{"formula": "MoRu5", "sg": "No. 65", "case": "at 6 gigapascals", "xc": "LDA", "average volume per atom [Å³/atom]": 13.2}
{"formula": "CaHfPb2O6", "sg": "No. 99", "xc": "SevenNet-l3i5 (machine-learned potential)", "average volume per atom [Å³/atom]": 15.2}
{"formula": "La3Mg4Lu", "sg": "No. 123", "case": "ε_biax = +0.75% in the (001) plane", "xc": "PBEsol", "average volume per atom [Å³/atom]": 28.6}
{"formula": "Pb3Mg3SSe5", "sg": "No. 156", "xc": "HSE06", "calculated band gap [eV]": 0.97}